{"compound": "Co2PdNi6(001) slab", "space_group": "C2/m", "system": "14.2 Å slab", "method": "LDA", "density of states N(E) averaged over approximately E_F ± 0.2 eV [states/eV per atom]": 1.410, "spin polarization near E_F [%]": -75.27, "maximum spin magnetic moment on a single atom [μB]": 1.695}
{"compound": "AlSnS2(11-20) slab", "space_group": "R-3m", "system": "8.6 Å slab", "method": "r²SCAN", "density of states N(E) averaged over approximately E_F ± 0.2 eV [states/eV per atom]": 0.222}